| Crystal | Space group | System | Method | Result |
|---|---|---|---|---|
| LaPtAs | P6_3/mmc | - | DFT (LDA) | density of states within about 0.4 eV of the Fermi level 0.388 states/eV per atom |
| Al4As3Sb | I-42m | Sb-site Bi, 1 in 4 | PET-OMat-S (machine-learned potential) | substitution energy 0.64 eV |
| GaAlNAs | Pmn2_1 | - | PBEsol+D3 | computed band gap 0.00 eV |
| ZnS2C2O6F6 | R-3 | sheet, 1 layer | DFT (LDA) | ionization potential 7.98 eV |